[r2SCAN+rVV10] 3-layer stack of GaSe in AbbA CaaC AbbA stacking, stacking listed bottom to top, anions in uppercase (remark: not checked against measurements): E_VBM − E_vac (top-side vacuum, k at 0.11 of Γ→K) = -5.581 eV, share of the VBM partial charge density in layer 1 from the bottom = 25 %, share of the VBM partial charge density in layer 2 from the bottom = 50 %, share of the VBM partial charge density in layer 3 from the bottom = 25 %, zone-center conduction-band minimum (CBM) measured from the upper-surface vacuum level = -3.752 eV, CBM weight on layer 1 from the bottom = 29 %
[DFT-LDA] bilayer of α-In2Se3-type Ga2Se3 (fourfold side up) on α-In2Se3-type Ga2Se3 (fourfold side down) in AbBcA BcAaB stacking, stacking listed bottom to top, anions in uppercase (remark: not checked against measurements): absolute VBM position (referenced to the vacuum above) = -4.920 eV, E_CBM − E_vac (top side) = -4.118 eV
[optB86b-vdW] a 4-layer stack of WS2 in AbA CaC BcB CbC stacking, sites lettered from the bottom, anions in capitals (remark: not checked against measurements): absolute VBM position (referenced to the vacuum above) = -5.309 eV, E_CBM − E_vac (top side) = -4.178 eV
[PBEsol with spin-orbit coupling] an α-In2Se3-type monolayer of In2Se3, at -1% biaxial strain, relaxed from a polar start, fourfold metal below and sixfold above (remark: not checked against measurements; another form is lower than the polar one): valence band edge Ev at the zone centre relative to the vacuum above the top surface = -6.202 eV, zone-center conduction-band minimum (CBM) measured from the upper-surface vacuum level = -5.435 eV
[DFT-LDA] AbA BcB AbA BcB polytype of 4-layer MoSe2, stacking listed bottom to top, anions in uppercase (remark: not checked against measurements): absolute VBM position (referenced to the vacuum above) = -5.222 eV, E_CBM − E_vac (top side) = -4.362 eV
[optB86b-vdW] a bilayer of WSSe (Se-W-S from the bottom) on MoSSe (S-Mo-Se from the bottom) in AbA CaC stacking, sites lettered from the bottom, anions in capitals, strained to a common lattice (remark: not checked against measurements): absolute VBM position (referenced to the vacuum above) = -5.893 eV, E_CBM − E_vac (top side) = -4.530 eV
[rev-vdW-DF2] 5-layer stack of BN in Ab Bc Ab Ba Ab stacking, stacking listed bottom to top, anions in uppercase (remark: not checked against measurements): absolute VBM position (referenced to the vacuum above) = -6.036 eV, E_CBM − E_vac (top side) = -1.778 eV
[HSE06 on r2SCAN+rVV10 geometries] 60°-aligned WSe2 (bottom)/MoSe2 (top) heterobilayer with stacking order AbA-CbC, site order bottom to top, uppercase = anion, coherently strained layers (remark: not checked against measurements): VBM energy at K with the top-side vacuum level set to zero = -5.508 eV, share of the VBM partial charge density in layer 1 from the bottom = 100 %, share of the VBM partial charge density in layer 2 from the bottom = 0.00 %, E_CBM(K) − E_vac (top side) = -3.811 eV, CBM weight on layer 1 from the bottom = 0.00 %, CBM weight on layer 2 from the bottom = 100 %
[r2SCAN+rVV10] 4L-MoS2 (AbA/BcB/CaC/BcB), stacking listed bottom to top, anions in uppercase (remark: not checked against measurements): valence band edge Ev at the zone centre relative to the vacuum above the top surface = -5.517 eV, share of the VBM partial charge density in layer 1 from the bottom = 6 %, share of the VBM partial charge density in layer 2 from the bottom = 34 %, share of the VBM partial charge density in layer 3 from the bottom = 47 %, share of the VBM partial charge density in layer 4 from the bottom = 12 %, E_CBM(K) − E_vac (top side) = -4.439 eV
[DFT-LDA] a 4-layer stack of InSe in AbbA CaaC AbbA BccB stacking, sites lettered from the bottom, anions in capitals (remark: not checked against measurements): absolute VBM position (referenced to the vacuum above) = -5.550 eV, E_CBM − E_vac (top side) = -4.873 eV
[rev-vdW-DF2 with spin-orbit coupling] bilayer of H-WSTe (Te-W-S from the bottom) on MoSe2 in AbA BcB stacking, site order bottom to top, uppercase = anion, coherently strained layers (remark: not checked against measurements): E_VBM − E_vac (top-side vacuum, k at 0.06 of Γ→K) = -5.950 eV, share of the VBM partial charge density in layer 1 from the bottom = 2 %, share of the VBM partial charge density in layer 2 from the bottom = 98 %, E_CBM(K) − E_vac (top side) = -5.401 eV, CBM weight on layer 1 from the bottom = 100 %, CBM weight on layer 2 from the bottom = 0.00 %
[r2SCAN+rVV10] an antiparallel bilayer of GaSe-type AlS on H-MoTe2 in AbA CbbC stacking, sites lettered from the bottom, anions in capitals, strained to a common lattice (remark: not checked against measurements): VBM energy at K with the top-side vacuum level set to zero = -4.987 eV, share of the VBM partial charge density in layer 1 from the bottom = 100 %, share of the VBM partial charge density in layer 2 from the bottom = 0.00 %, CBM energy at the M point referenced to the top-surface vacuum level = -4.059 eV, CBM weight on layer 1 from the bottom = 3 %, CBM weight on layer 2 from the bottom = 97 %
[r2SCAN+rVV10] antiparallel bilayer of GaS on H-MoTe2 in AbA CbbC stacking, site order bottom to top, uppercase = anion, coherently strained layers (remark: not checked against measurements): VBM energy at K with the top-side vacuum level set to zero = -5.060 eV, share of the VBM partial charge density in layer 1 from the bottom = 100 %, share of the VBM partial charge density in layer 2 from the bottom = 0.00 %, E_CBM(K) − E_vac (top side) = -3.931 eV, CBM weight on layer 1 from the bottom = 100 %, CBM weight on layer 2 from the bottom = 0.00 %
[HSE06 on r2SCAN+rVV10 geometries] 5-layer-thick WSe2 nanosheet stacked as AbA BcB CaC AbA BcB, stacking listed bottom to top, anions in uppercase (remark: not checked against measurements): valence band edge Ev at the zone centre relative to the vacuum above the top surface = -5.315 eV, share of the VBM partial charge density in layer 1 from the bottom = 1 %, share of the VBM partial charge density in layer 2 from the bottom = 10 %, share of the VBM partial charge density in layer 3 from the bottom = 31 %, share of the VBM partial charge density in layer 4 from the bottom = 43 %, share of the VBM partial charge density in layer 5 from the bottom = 15 %
[HSE06 on r2SCAN+rVV10 geometries] AbC AbC stacking configuration of the parallel HfSe2-on-ZrSe2 bilayer, site order bottom to top, uppercase = anion, coherently strained layers (remark: not checked against measurements): valence band edge Ev at the zone centre relative to the vacuum above the top surface = -6.093 eV, share of the VBM partial charge density in layer 1 from the bottom = 76 %, share of the VBM partial charge density in layer 2 from the bottom = 24 %, CBM energy at the M point referenced to the top-surface vacuum level = -5.001 eV, CBM weight on layer 1 from the bottom = 95 %, CBM weight on layer 2 from the bottom = 5 %
[DFT-LDA] SnS-structured monolayer GeSe, biaxially strained by -1%, initialized in a polar state and then relaxed (remark: not checked against measurements): absolute VBM position (referenced to the vacuum above) = -4.239 eV, E_CBM − E_vac (top side) = -3.600 eV
[r2SCAN meta-GGA] NbOI2-structured monolayer NbOBr2, biaxially strained by -4%, initialized in a polar state and then relaxed (remark: not checked against measurements; it has no polar well): absolute VBM position (referenced to the vacuum above) = -6.038 eV, E_CBM − E_vac (top side) = -4.892 eV
[rev-vdW-DF2] bilayer of α-In2Se3-type Ga2S3 (fourfold side down) on α-In2Se3-type Ga2S3 (fourfold side up) in AcBbA BaAcB stacking, stacking listed bottom to top, anions in uppercase (remark: not checked against measurements): absolute VBM position (referenced to the vacuum above) = -6.958 eV, E_CBM − E_vac (top side) = -5.449 eV
[r2SCAN+rVV10] antiparallel-stacked heterobilayer of HfSe2 atop GaSe with the stacking sequence AbbA BaC, site order bottom to top, uppercase = anion, coherently strained layers (remark: not checked against measurements): valence band edge Ev at the zone centre relative to the vacuum above the top surface = -5.907 eV, share of the VBM partial charge density in layer 1 from the bottom = 0.00 %, share of the VBM partial charge density in layer 2 from the bottom = 100 %, CBM energy at the M point referenced to the top-surface vacuum level = -4.976 eV, CBM weight on layer 1 from the bottom = 1 %, CBM weight on layer 2 from the bottom = 99 %
[rev-vdW-DF2] an antiparallel bilayer of SnSe2 on HfSe2 in AbC BaC stacking, sites lettered from the bottom, anions in capitals, strained to a common lattice (remark: not checked against measurements): absolute VBM position (referenced to the vacuum above) = -5.872 eV, E_CBM − E_vac (top side) = -5.415 eV
[HSE06 on r2SCAN+rVV10 geometries] an antiparallel bilayer of HfS2 in AbC AcB stacking, under a vertical pressure of 2 GPa, sites lettered from the bottom, anions in capitals (remark: not checked against measurements): valence band edge Ev at the zone centre relative to the vacuum above the top surface = -6.971 eV, share of the VBM partial charge density in layer 1 from the bottom = 57 %, share of the VBM partial charge density in layer 2 from the bottom = 42 %, CBM energy at the M point referenced to the top-surface vacuum level = -4.941 eV, CBM weight on layer 1 from the bottom = 42 %, CBM weight on layer 2 from the bottom = 58 %
[rev-vdW-DF2 with spin-orbit coupling] antiparallel-stacked heterobilayer of ZrS2 atop GaSe with the stacking sequence AbbA BaC, site order bottom to top, uppercase = anion, coherently strained layers (remark: not checked against measurements): E_VBM − E_vac (top-side vacuum, k at 0.14 of Γ→K) = -6.007 eV, share of the VBM partial charge density in layer 1 from the bottom = 89 %, share of the VBM partial charge density in layer 2 from the bottom = 11 %, CBM energy at the M point referenced to the top-surface vacuum level = -5.419 eV, CBM weight on layer 1 from the bottom = 1 %, CBM weight on layer 2 from the bottom = 99 %
[r2SCAN+rVV10] monolayer MoSe2 on a polar monolayer of α-In2Se3-type Ga2Se3, 2×2 on √3×√3 cells, rotated by 30°, the polar layer strained to fit, the polar layer's dipole towards MoSe2, which lies on its fourfold side (remark: not checked against measurements): valence band maximum relative to the vacuum above (at 0.50 of the way from Γ to K in the supercell's folded zone) = -5.254 eV, share of the VBM partial charge density in layer 1 from the bottom = 100 %, share of the VBM partial charge density in layer 2 from the bottom = 0.00 %, conduction band minimum relative to the vacuum above (at K in the supercell's folded zone) = -3.999 eV, CBM weight on layer 1 from the bottom = 0.00 %, CBM weight on layer 2 from the bottom = 100 %
[DFT-LDA] AbC AbC stacking configuration of the parallel PtS2-on-HfS2 bilayer, site order bottom to top, uppercase = anion, coherently strained layers (remark: not checked against measurements): absolute VBM position (referenced to the vacuum above) = -6.233 eV, E_CBM − E_vac (top side) = -5.638 eV
[rev-vdW-DF2] a bilayer of WSSe (S-W-Se from the bottom) on WSSe (Se-W-S from the bottom) in AbA CbC stacking, sites lettered from the bottom, anions in capitals (remark: not checked against measurements): absolute VBM position (referenced to the vacuum above) = -4.762 eV, E_CBM − E_vac (top side) = -3.635 eV
[DFT-LDA] PtSe2 on GaSe (antiparallel heterobilayer, AbbA CbA stacking), site order bottom to top, uppercase = anion, coherently strained layers (remark: not checked against measurements): absolute VBM position (referenced to the vacuum above) = -5.490 eV, E_CBM − E_vac (top side) = -4.489 eV
[r2SCAN+rVV10] parallel-stacked bilayer HfSe2 in the AbC BcA configuration, stacking listed bottom to top, anions in uppercase (remark: not checked against measurements): valence band edge Ev at the zone centre relative to the vacuum above the top surface = -5.870 eV, share of the VBM partial charge density in layer 1 from the bottom = 50 %, share of the VBM partial charge density in layer 2 from the bottom = 50 %, CBM energy at the M point referenced to the top-surface vacuum level = -5.060 eV, CBM weight on layer 1 from the bottom = 50 %, CBM weight on layer 2 from the bottom = 50 %
[optB86b-vdW] bilayer In2S3 in the α-In2Se3 structure with oppositely polarized layers (octahedral sides inward, AbBcA BaCcB stacking), stacking listed bottom to top, anions in uppercase (remark: not checked against measurements; a layer's own planes slip at some shifts, so it may keep its form only by symmetry): absolute VBM position (referenced to the vacuum above) = -5.605 eV, E_CBM − E_vac (top side) = -4.661 eV
[rev-vdW-DF2] stack of MoS2, WS2 and WS2 (bottom to top) in AbA BaB CbC stacking, site order bottom to top, uppercase = anion, coherently strained layers (remark: not checked against measurements): absolute VBM position (referenced to the vacuum above) = -5.409 eV, E_CBM − E_vac (top side) = -4.335 eV
[HSE06 on r2SCAN+rVV10 geometries] 180°-twisted PtSe2 bilayer with AbC AcB stacking, 4 GPa pressure applied perpendicular to the layers, first letter is the lowest site, anion sites in capitals (remark: not checked against measurements): E_VBM − E_vac (top-side vacuum, k at 0.21 of Γ→K) = -5.222 eV, share of the VBM partial charge density in layer 1 from the bottom = 52 %, share of the VBM partial charge density in layer 2 from the bottom = 48 %, E_CBM − E_vac(top) at 0.50 of the way from Γ to M = -4.320 eV, CBM weight on layer 1 from the bottom = 45 %, CBM weight on layer 2 from the bottom = 55 %
[rev-vdW-DF2] vdW bilayer with a MoSe2 lower layer and a MoSSe upper layer (inner Se, central Mo, outer S) stacked AbA BaB, site order bottom to top, uppercase = anion, coherently strained layers (remark: not checked against measurements): absolute VBM position (referenced to the vacuum above) = -6.053 eV, E_CBM − E_vac (top side) = -4.893 eV
[rev-vdW-DF2 with spin-orbit coupling] antiparallel bilayer of WSi2N4 on MoSi2N4 in AbBcBbA CbBaBbC stacking, site order bottom to top, uppercase = anion, coherently strained layers (remark: not checked against measurements): valence band edge Ev at the zone centre relative to the vacuum above the top surface = -5.379 eV, share of the VBM partial charge density in layer 1 from the bottom = 5 %, share of the VBM partial charge density in layer 2 from the bottom = 95 %, E_CBM(K) − E_vac (top side) = -3.846 eV, CBM weight on layer 1 from the bottom = 100 %, CBM weight on layer 2 from the bottom = 0.00 %